Simulation summary

B solute at the (10-11)[1-210] STGB in hcp Ru (interstitial, 1.52 solute atoms per nm²) was studied in r2SCAN, where its shortest B-Ru distance equals 2.02 Å, its Bader charge of the B solute equals -0.08 e and its expansion normal to the boundary, relative to the clean one equals 0.07 Å.